AuAg<sub>3</sub> (R-3m, #166), (11-20)-oriented surface, film thickness 8.6 Å
functional: BLYP
remark: doubtful: it includes the strain energy of another functional's geometry
surface energy per unit area: 0.66 J/m2

HfIrSi<sub>2</sub> (Pmn2<sub>1</sub>, #31), (010)-oriented surface, film thickness 11.5 Å
functional: PET-OMat-S (machine-learned potential)
surface energy per unit area: 1.74 J/m2

CoNiB<sub>2</sub> (Amm2, #38), (110)-oriented surface, film thickness 4.1 Å
functional: PET-OMat-S (machine-learned potential)
surface energy per unit area: 1.70 J/m2

hexagonal TaB<sub>2</sub>, (11-20)-oriented surface, film thickness 7.7 Å
functional: PET-OMat-S (machine-learned potential)
surface energy per unit area: 2.49 J/m2

CaCd<sub>2</sub>As<sub>2</sub> (P-3m1, #164), (11-20)-oriented surface, film thickness 4.4 Å
functional: PBEsol
surface energy per unit area: 0.67 J/m2

tetragonal WSi<sub>2</sub> (I4/mmm, #139), (001)-oriented surface, film thickness 7.8 Å
functional: PET-OMat-S (machine-learned potential)
surface energy per unit area: 2.27 J/m2

Li<sub>2</sub>Ga (Cmcm, #63), (010)-oriented surface, film thickness 4.7 Å
functional: PBEsol+D3(BJ)
surface energy per unit area: 1.49 J/m2

PtPdSi<sub>2</sub> (Pmn2<sub>1</sub>, #31), (100)-oriented surface, film thickness 3.5 Å
functional: MACE-MPA-0 (machine-learned potential)
surface energy per unit area: 1.11 J/m2